DFT (r2SCAN) run on UNiZn (space group P-62m) finished: V/N = 17 A^3/atom